Computed values

## tetragonal (P42/nmc) HfO2 co-doped with Gd on 12.5% and Si on 6.25% of the cation sites, with compensating vacancies on 3.12% of the O sites, zero pressure, one Hf26Gd4Si2O62 SQS
GGA-PBEsol results
remark: not checked against measurements; the tetragonal cell is distorted, and is tetragonal only on average
mean optical permittivity: 4.92

## hexagonal tantalum disilicide in P6222, hexagonal, off-center P on the Ta site
RPBE + defect scattering theory results
remark: not checked against measurements
residual resistivity in the dilute limit (averaged over directions): 55.3 μΩ cm per at.%

## hexagonal vanadium disilicide in P6222, hexagonal, freestanding 0.63 nm (0001) film, 3 ML thick
PBEsol on rescaled r²SCAN geometries results
remark: this method missed its lab check on elements' work functions
work function: 4.14 eV

## anatase titanium dioxide in I41/amd, tetragonal, point defect Er(Ti)
r²SCAN results
Bader charge of the Er atom (defect charge -1): 2.18 e

## one Rh atom on free-standing monolayer 1H-MoS2 with O substituting both S atoms of one column
r²SCAN+rVV10 results
remark: this method missed its lab check
energy relative to the free atom (at the transition state for passing through): 0.64 eV
energy relative to bulk Rh (at the transition state for passing through): 6.43 eV
energy relative to an adatom on the pristine sheet (at the transition state for passing through): 3.62 eV

## single Rh_ad on TiN(111) + 1 ML O (adlayer at the next N lattice positions)
rev-vdW-DF2 results
remark: the same calculation in r2SCAN+rVV10 missed its lab check on barriers; an idealized termination
hopping diffusion barrier in the easiest direction: 0.367 eV

## alpha-germanium telluride in R3m, rhombohedral, point defect Ru(i)
HSE06 results
remark: a lower state may be missing; spin-orbit coupling matters here, and is left out; less sure for a partly filled d or f shell; a charge may not be stable; this method missed its lab check
transition level above valence band (+1/0): 0.02 eV
transition level below conduction band (+1/0): 0.71 eV
transition level above valence band (0/-1): 0.44 eV
transition level below conduction band (0/-1): 0.29 eV
transition level above valence band (-1/-2): 0.55 eV
transition level below conduction band (-1/-2): 0.18 eV

## RuCl(CO)3* + AlH3Cl* → RuHCl(CO)3* + AlH2Cl* step on the (100) surface of RuAl with Al termination
RPBE//rev-vdW-DF2 results
remark: only an estimate, as no saddle converged
activation barrier from the separately adsorbed reactants: 0.93 eV

## amorphous InGaZnO4 of low density (5.24 g/cm³), In atom (bonded to 5 O; 3.00 Å from the defect) at an O vacancy holding one H (charge -1; as H on metal; the missing O was bonded to 2 Ga and 1 Zn; nearest metals Zn at 1.5 Å, Ga at 1.7 Å, Ga at 2.1 Å, In at 3.3 Å and In at 3.8 Å)
r²SCAN results
remark: not checked against measurements; a learned potential made the glass; metals trap two of the electrons, and in HSE06 such forms are almost never as stable as charge +1; without the cell's charged background, about 0.2 eV higher per unit of positive charge; with the core hole its sign may differ
initial-state In 1s binding-energy shift (relative to its element's mean in the defect-free film): 0.21 eV
initial-state In 1s binding-energy shift (relative to the same atom without the defect): -0.12 eV

## the gas-phase dissociative electron attachment e⁻ + dioxane → C4H7O2⁻ (SMILES [CH]1COCCO1) + H, parent molecule: 1,4-dioxane
ωB97M-V//ωB97X-D3(BJ) results
remark: not checked against measurements
thermochemical threshold energy at 0 K: 3.75 eV

## gas-phase reaction MoOF3 + SiH4 → Mo(O)HF2 + SiH3F
transition-state theory on PBE0-D3(BJ) results
remark: not checked against measurements
log10 of the rate per molecule in s⁻¹ under 100 Pa of the co-reactant (200 °C): 0.2
log10 of the rate per molecule in s⁻¹ under 100 Pa of the co-reactant (300 °C): 0.5
log10 of the rate per molecule in s⁻¹ under 100 Pa of the co-reactant (400 °C): 0.8

## HfCp2Cl2 adsorbed on bare W(110), coverage 0.88 per nm², intact
r²SCAN+rVV10 results
remark: this method missed its lab check; at best metastable, as a reacted form is lower in r2SCAN+rVV10
adsorption energy (negative if bound): -2.28 eV